| crystal | space group | system | lab value | method | remark | result |
|---|---|---|---|---|---|---|
| B4PBiSb2 | R3m | - | - | PBEsol | - | elastic stiffness constant C33 261.4 GPa; elastic stiffness constant C44 77.00 GPa; Hill-averaged Poisson ratio 0.190; polycrystalline longitudinal elastic wave velocity vl 5.816 km/s; polycrystalline transverse sound velocity 3.596 km/s; Debye temperature derived from elastic moduli 461.1 K |
| ruthenium dioxide | P4_2/mnm | - | - | PBEsol+DMFT | - | maximum long-time d-shell magnetic moment in the paramagnetic phase 0.681 Bohr magnetons; maximum short-time (τ = 0) d-shell moment 1.671 Bohr magnetons; mass enhancement m*/m 1.724 |
| ScMoV4 | F-43m | - | - | HSE06 | without LO-TO splitting | top zone-centre optical mode 285 cm-1 |
| HgCd3S2Se2 | Pmm2 | - | - | PBEsol | - | compression modulus 56 GPa |
| SrY2F8 | C2/m | - | - | rev-vdW-DF2 | - | calculated Eg 7.02 eV |
| In2AsN | P4/mmm | - | - | LDA | - | minimum optical phonon frequency ω_min at the Γ point (imaginary modes negative) -174.0 cm-1 |
| InAl4Sb5 | I-4m2 | -2.4% biaxial strain in the (001) plane, other dimensions held | - | PET-OMAD-S (machine-learned potential) | - | strain energy Es 12.28 meV atom⁻¹; ⟨σ∥⟩ (tension positive) -2.886 GPa |
| Sr3CaSiGeO8 | C2 | - | - | PBEsol | doubtful | directionally averaged hole effective mass (harmonic mean) 2.121 m₀ |
| zinc sulfide | P3m1 | (0001)-plane biaxial strain: +2.4% | unstrained ZnS (β, zincblende, F-43m): band gap 3.84 eV | evGW@r²SCAN | - | calculated Eg 3.70 eV |
| MgY3S | Pm-3m | - | - | PBEsol | - | minimum optical phonon frequency ω_min at the Γ point (imaginary modes negative) 97.20 cm-1 |
| Li2Al2SeS3 | C2 | - | - | HISS | - | calculated direct gap Eg,dir 4.745 eV; G_VRH 24.28 GPa; aggregate Young's modulus Y (VRH) 62.53 GPa; Hill-averaged Poisson ratio 0.288; polycrystalline longitudinal elastic wave velocity vl 5.736 km/s; polycrystalline transverse sound velocity 3.131 km/s |
| SiGe | P4_322 | +2.4% [001] uniaxial strain, lateral dimensions fixed | - | r²SCAN | - | average nearest-neighbor distance 2.404 Å; min. Ge–1NN distance 2.421 Å; longest Ge bond length in the first coordination shell 2.458 Å |
| YbPdAu4 | F-43m | - | - | optB88-vdW | - | volume 19.4 Å³/atom |
| Ba3AlO | Pm-3m | - | - | r²SCAN | - | near-Fermi-level density of states (DOS, window half-width ≈ 0.2 eV) 0.956 states/eV per atom |
| ZB gallium arsenide | - | shear strain of +1.5% between the [110] and [001] directions | - | r²SCAN | - | average nearest-neighbor distance 2.446 Å; min. As–1NN distance 2.446 Å; longest As bond length in the first coordination shell 2.463 Å |
| Ca4BiTe2Br | I4/mmm | at a pressure of 1 GPa | - | LDA | - | volume 29.0 Å³/atom |
| silver gallium selenide | P-4m2 | - | AgGaSe2 (I-42d): formation enthalpy -239.4 kJ/mol (298 K, EMF) | PBEsol | - | heat of formation -0.38 eV/atom |
| Li3Ti3Ir3SnSi2 | Imm2 | (100)-plane biaxial strain: +2.25% | - | PBEsol | without LO-TO splitting | top zone-centre optical mode 487 cm-1 |
| Co4NbV3 | I4/mmm | - | - | HSE06 | - | near-Fermi-level density of states (DOS, window half-width ≈ 0.2 eV) 0.841 states/eV per atom |
| Cd2GeSiN4 | I-4 | - | - | GAM | - | calculated Eg 1.26 eV |
| Lu2BiAsO8 | C2 | (001)-plane biaxial strain: +2.4% | - | PBEsol | doubtful: the cells may differ in a second way, such as a distortion that only some of them made, so their differences needn't come from the stated change | volume 12.2 Å³/atom |
| CaPbHfZrO6 | Cm | - | - | PBEsol | - | volume 13.3 Å³/atom |
| Y3BiS4Se2 | Pm | - | - | r²SCAN+D3(BJ) | - | average electron effective mass 0.72 m₀ |
| Hf2TaV3N6 | R32 | keeping the Hf2TaNb3N6 lattice | - | HSE12+SOC | - | calculated Eg 0.00 eV |